Calculated properties

| formula | space group | case | method | remark | result |
|---|---|---|---|---|---|
| LaCl$_{3}$(10-10) surface | - | reaction LaI3* → La vacancy + LaI3(g) at a top La atom (originally bonded to 8 Cl), surface area of 1.96 nm² per cell | HSE06-D3(BJ)//r²SCAN+rVV10 | not checked against measurements; a state may be metastable | energy change on desorption of the etch product 5.47 eV |
| (0001) face of bare cobalt | - | ordered monolayer of the carboxylic acid C8H8O2 (R-COOH → RCOO* + ½ H2, R = benzyl), Γ = 3.17 molecules nm⁻², 1/cell | BEEF-vdW on rev-vdW-DF2 geometries | this kind of calculation missed its lab check; such changes were mostly too negative | work function change upon coating -1.04 eV |
| diamond cubic Si | Fd-3m | In$_{Si}$-Pt$_{Si}$ associate, spin-polarized, total moment 0 μB at charge state +1 and 1 μB at charge state 0 | DD-r²SCAN | the carrier changes its orbital on the way; such barriers missed their lab check, and real ones can be far lower | Marcus activation energy for electron capture by the defect in charge state +1 0.77 eV; Marcus hole-capture barrier, q = 0 0.13 eV |
| a-SiO$_{2}$ (4.1 OH/nm²) | - | loss peak (mostly the O-H stretch of weakly hydrogen-bonded OH bonded to Hf and Si) in the infrared difference spectrum (after less before, reacting groups only, field normal to the surface, 20 cm-1 line width) of the step (O)2HfCl2* + H2O → (O)2HfCl(OH)* + HCl (earlier: HfCl4 binds at O-H and loses Cl as HCl, then the grafted group loses Cl as HCl to another O-H), in-plane cell area of 1.5 nm² | r²SCAN+rVV10 | such values missed their lab check in r2SCAN+rVV10; one small patch, and a learned potential made the glass; the product may have lower forms | harmonic frequency 3655 cm-1 |
| 1,3-cyclohexadiene adsorbed on Mo(110) precovered with 2.9 (CH$_{3}$)$_{3}$CN per nm² | - | 1.75 nm² cell, chd: 1,3-cyclohexadiene | optB88-vdW//rev-vdW-DF2 | the same calculation in rev-vdW-DF2 missed its lab check on clean surfaces | adsorption energy E$_{ads}$ (negative = bound) -1.21 eV |
| clean (0001) surface of titanium | - | surface Ti atom (bonded to H and 9 Ti; level with the adsorbate-free surface's top heavy atom; one of 2 alike) beside the adsorbed product of the step N2H4 → NHNH2* + H* (N2H4 dissociates at a bond to H), adsorbed at an areal density of 0.84/nm² | RPBE ΔSCF on r²SCAN+rVV10 geometries | its lab check passed, but had no case like this; the product may have lower forms | Ti 2p3/2 binding energy (referenced to the Fermi level, calibrated to one measured line) 453.72 eV; titanium 2p3/2 core-electron binding energy shift (ΔCEBE) from the same level in the substrate -0.01 eV |
| amorphous In-Zn oxide (In:Zn = 2:1) | - | O atom (bonded to 4 In; 3.87 Å from the defect) at an O vacancy holding one H (charge +1; as H on metal; the missing O was bonded to 3 In; nearest metals In at 2.0 Å, In at 2.3 Å, In at 2.4 Å, In at 3.1 Å and In at 3.2 Å) | DFT (r2SCAN) | not checked against measurements; a learned potential made the glass; the structure isn't a minimum in HSE06; without the cell's charged background, about 0.2 eV higher per unit of positive charge; with the core hole its sign may differ | initial-state O 1s core-level shift (CLS) from the mean O binding energy in the defect-free film 0.55 eV; O 1s binding energy shift in the initial-state approximation, relative to the same atom without the defect 0.03 eV |
| vacuum-separated HfO$_{2}$ (001) slab containing 6 cation planes and constructed from the non-centrosymmetric orthorhombic structure (space group Pca2_1) | - | polar axis c, 1×2 cell, with 2 × (OH⁻ added on the positive face and H⁺ added on the negative face), doped with 2 N for O and 1 O vacancy per 52 Å² cell, dopants in the outermost cation layer at the polarization's negative face | LDA on r²SCAN+rVV10 geometries | the same calculation in r2SCAN+rVV10 missed its lab check; the doped film is only metastable with the dopants in the middle; includes a rearrangement of a face with the dopants in the middle | ΔE$_{seg}$ referenced to the centre of the slab (negative favours segregation) -0.991 eV per N |
| a-In-Ga-O (cation ratio In:Ga = 1:5) | - | O atom (bonded to 3 Ga; 2.59 Å from the defect) at an O vacancy with one H 2.2 Å away (charge -1; as H on metal; the missing O was bonded to 3 Ga; the metals nearest to the vacant site are Ga at 1.5 Å, Ga at 1.6 Å, Ga at 2.2 Å, In at 3.2 Å and Ga at 3.4 Å) | DFT (r2SCAN) | not checked against measurements; a learned potential made the glass; metals trap two of the electrons, and in HSE06 such forms are almost never as stable as charge +1; without the cell's charged background, about 0.2 eV higher per unit of positive charge; with the core hole its sign may differ | initial-state O 1s core-level shift (CLS) from the mean O binding energy in the defect-free film -0.19 eV; O 1s binding energy shift in the initial-state approximation, relative to the same atom without the defect -0.03 eV |
| an extra Co atom in amorphous Al2SiO5 | - | Fermi level at mid-gap | r²SCAN+rVV10 on r²SCAN geometries | not checked against measurements; a learned potential made the glass | ground-state charge state 2 e |
| RuOF$_{4}$(ads) → RuOF$_{3}$(ads) + F(ads) on Ru(0001) at an Al precoverage of 13.8 nm⁻² | - | in-plane cell area 1.02 nm² | harmonic transition-state theory on rev-vdW-DF2 | this method missed its lab check on clean surfaces' barriers; an adsorbed state may be short-lived; it may split as it lands; may be too fast, as any rise to the separated fragments isn't counted; further bonds break past the saddle | decadic logarithm of the forward rate coefficient in s⁻¹ at 200 °C 10.5; decadic logarithm of the forward rate coefficient in s⁻¹ at 300 °C 10.9; decadic logarithm of the forward rate coefficient in s⁻¹ at 400 °C 11.2 |
| Al(CH$_{3}$)$_{2}$ adsorbed on the CH$_{3}$-precovered (8.6 nm⁻²), Al/Sc-terminated Al$_{3}$Sc(111) surface | - | in-plane cell area 1.16 nm² | rev-vdW-DF2 | - | shortest bond between an Al atom of the adsorbate and an Al atom of the surface 2.68 angstrom; longest intra-adsorbate Al-C bond length 2.00 angstrom; C-H bond length of the adsorbed species 1.10 angstrom |
| a-In-Ga-O (cation ratio In:Ga = 3:1) | - | In atom (bonded to 6 O; 2.41 Å from the defect) at interstitial H (charge +1; as a hydroxyl; nearest metals In at 2.4 Å, In at 2.4 Å, In at 2.8 Å, In at 2.9 Å and In at 2.9 Å) | HSE06 on r²SCAN geometries | such values missed their lab check, which had only other elements; a learned potential made the glass | ¹¹⁵In quadrupolar coupling constant C_Q 217 MHz |
| β-Si$_{3}$N$_{4}$ | - | B$_{Si}$-Hf$_{Si}$ associate, global-minimum configuration found for each charge state | hybrid DFT (HSE06) | not checked against measurements | lowest principal value of the force dipole tensor at defect charge q = -1, Fermi level at the top of the valence band (positive when it dilates the crystal) 0.1 eV; intermediate principal value of the force dipole tensor (elastic dipole, positive for dilation of the crystal) in the -1 charge state, E$_{F}$ at the valence band top 11.2 eV; most positive principal value of the elastic dipole tensor for charge state -1, Fermi level pinned at the VBM (positive for an expansive defect) 11.9 eV |
| Na-doped Cu Σ5 (310)[001] symmetric tilt grain boundary (fcc) | - | solute coverage of one atom per 0.81 nm² | DFT (PBEsol) | only its sign in r2SCAN was checked against measurements | Rice-Wang strengthening energy per solute atom (positive = strengthening, negative = embrittling), solute left at its as-cleaved site -1.01 eV |
| periclase (MgO) | - | F$_{O}$-Sc$_{Mg}$ associate, global-minimum configuration found for each charge state | DFT (r2SCAN) | the pair may not be bound; not checked against measurements | (2+/+) thermodynamic transition level above the valence band edge 4.81 eV; pressure coefficient of the (+2/+1) charge transition level with respect to the valence band edge -3 meV/GPa; rate of change with pressure of E$_{C}$ − E$_{T}$ for the (+2/+1) level 64 meV/GPa |
| N-covered Nb(110) at a coverage of 6.5 N atoms/nm², starting from the clean surface | - | reaction NH3(g) → N(surface) + 3/2 H2(g), surface area of 0.92 nm² per cell | RPBE//r²SCAN+rVV10 | r2SCAN+rVV10 missed its lab check; a rebuilt layer, which a real surface needn't reach | average reaction energy from zero to this coverage -1.34 eV |
| fifth transition state in the aqueous cleavage of the Si-O bond of SiF3-OSiH3 (a cluster model of SiO2) by H3PO4 | - | 4 further explicit waters, etchant at 1 mol/L, associative path; at this point: Si-O breaks | B3LYP-D4/C-PCM | - | d(Si–O) for the bond to the leaving group 2.229 angstrom; imaginary-mode frequency ν$_{i}$ (magnitude) 59 cm-1 |
| breakdown of Al(C$_{2}$H$_{5}$)F already adsorbed on Al/Ru-terminated RuAl(110) into AlF* and C$_{2}$H$_{5}$* | - | - | r²SCAN+rVV10//rev-vdW-DF2 | this method puts whole depositions too far uphill; the slab's lower magnetic state isn't used | reaction energy with each species adsorbed separately -0.43 eV |
| CoSi2 | Fm-3m | O migration by the interstitial mechanism, under 1 bar each of H2O and H2, as if the solution stayed dilute and no compound formed | r²SCAN + harmonic transition-state theory | not checked against measurements; one saddle of the network is mostly a move of host atoms, with an assumed prefactor; one hop wasn't confirmed by a DFT saddle, so a barrier may be higher | log10 P (permeability in atoms/m/s, T = 100 °C) -12.2; log10 P (permeability in atoms/m/s, T = 400 °C) 2.5; log10 P (permeability in atoms/m/s, T = 800 °C) 9.6 |
| SiC | F-43m | O substituting for C at the C-core Lomer edge dislocation, Burgers vector 1/2⟨110⟩, line along ⟨110⟩, glide plane (001), core structure: 5/7 ring, one defect per 12.3 Å of line | DFT (r2SCAN) | this method missed its lab check in Si; may be much too strong, as the cell's other dislocations add to the shear; the crystal between the cell's cores is strongly sheared | defect–dislocation binding energy at E$_{F}$ = E$_{V}$ + 0.34 eV, positive for attraction 1.17 eV; defect–dislocation binding energy at E$_{F}$ = E$_{V}$ + 1.66 eV, positive for attraction 1.76 eV |
| otherwise clean Ge(001)-2×1, strained by +1.5% in its plane | - | reaction GeH3* → GeH2* + H* (decomposition of an adsorbed fragment; the group's H moves to a surface Ge atom that is two bonds from its site, and its Ge atom bonds to a surface Ge atom that is two bonds from its site) at the two atoms of one dimer (Ge-GeH3 and Ge-H), 2.64 nm² cell | RPBE//r²SCAN+rVV10 | not checked against measurements; a state with two lone dangling bonds may have a lower, spin-polarized form | reaction energy 0.34 eV |
| CO$_{2}$ adsorbed on the CO-precovered (8.6 nm⁻²), Ni/Si-terminated NiSi(111) surface | - | in-plane cell area 1.16 nm² | rev-vdW-DF2 | this method missed its lab check on clean surfaces; the layer rearranges into a higher form than its reference, and a lower one may exist | adsorption energy E$_{ads}$ (negative = bound) -0.37 eV; change in adsorbate binding energy from the clean surface (positive = weakened, negative = strengthened) 0.51 eV |
| a single Sb adatom at a B step (with a triangular microfacet) of Pd(111) | - | - | RPBE | the slab's magnetism may be an artefact | energy change on moving from the terrace to the foot of the step -0.797 eV |
| SiH3OCH3 adsorbed on Si-terminated HfSi(210) (axes b < c < a) | - | - | optB88-vdW//rev-vdW-DF2 | the same calculation in rev-vdW-DF2 missed its lab check on binding energies | ΔG$_{ads}$ (harmonic approximation, 200 °C, 10 Pa) -0.31 eV; ΔG$_{ads}$ (harmonic approximation, 300 °C, 10 Pa) -0.04 eV; ΔG$_{ads}$ (harmonic approximation, 400 °C, 10 Pa) 0.23 eV |
| single W atom on freestanding 1H-MoS$_{2}$ monolayer with two adjacent S column vacancies (four S atoms missing) | - | - | r²SCAN+rVV10 | this method missed its lab check; at its deepest site the atom has taken the place of one Mo, which it pushed off | adsorption energy at the most stable site, relative to the isolated atom (positive = bound) 6.55 eV; energy at the most stable site relative to bulk W 1.81 eV; ΔE at the most stable site, relative to an adatom on the defect-free sheet -4.62 eV |
| V_O in a-In-Sn-Zn-O (In:Sn:Zn = 4:1:1) | - | mean for 4 oxygen sites, each surrounded by 4 In | hybrid DFT (HSE06) | a learned potential made the glass; not checked against measurements | E$_{m}$,min for one vacancy hop, q = +2 0.51 eV |
| Cl-covered Rh(111) at a coverage of 1.3 Cl atoms/nm², starting from the clean surface | - | reaction Cl(g) → Cl(surface), surface area of 0.75 nm² per cell | RPBE//r²SCAN+rVV10 | r2SCAN+rVV10 missed its lab check; its electronic state is in doubt; r2SCAN+rVV10's magnetism here may be an artefact | average reaction energy from zero to this coverage -2.93 eV |
| fluorine substituting for oxygen in amorphous gallium zinc oxide with Ga:Zn = 1:5 | - | fourfold O site in the pristine host, with Ga at 1.84 Å and Zn at 1.96, 2.06 and 2.15 Å | hybrid DFT (HSE06) | a learned potential made the glass; not checked against measurements; one site in one model | Fermi level, counted upwards from the conduction band minimum, at which the ion takes two electrons and parts into a neutral O vacancy and a distant ion (charge +1) -0.03 eV |
| GaSb (gallium antimonide) | F-43m | Cu substituting for Ga at the Ga core of a 30° Shockley partial, Burgers vector 1/6⟨112⟩, line along ⟨110⟩, glide plane (111), core structure: glide set, with its core atoms paired along the line, one defect per 17.3 Å of line | DFT (r2SCAN) | this method missed its lab check in Si | binding energy to the dislocation (positive = attractive) for a mid-gap Fermi level, charge state 0 at the core and -2 in the bulk 0.08 eV; segregation energy to the dislocation for charge state 0, sign chosen so that positive means attraction 0.30 eV; segregation energy to the dislocation for charge state -1, sign chosen so that positive means attraction 0.12 eV; segregation energy to the dislocation for charge state -2, sign chosen so that positive means attraction -0.06 eV |
| a-InGaZnO$_{4}$ (6.9 OH/nm²) | - | band of the bend of OH bonded to Ga and In (the lower in wavenumber of 2 such; one mode per cell) at the reacting site before the step O-MoO2Cl* + H2O → O-MoO2(OH)* + HCl (earlier: MoO2Cl2 binds at O-H and loses Cl as HCl), in-plane cell area of 1.2 nm² | DFT (PBEsol) | such values missed their lab check in r2SCAN+rVV10; one small patch, and a learned potential made the glass | harmonic frequency 720 cm-1 |
| V_O near the orthorhombic HfO$_{2}$(100)/amorphous Al$_{2}$O$_{3}$ interface | - | 4.2 Å from interface 1 in a-Al$_{2}$O$_{3}$, coordinated by 3 Al | TASK | one site in one model; not converged with the cell's size; a lower structure may be missing; the same calculation in HSE06 missed its lab check | ε(+2/0) − E$_{VBM}$ (orthorhombic HfO$_{2}$) 3.78 eV |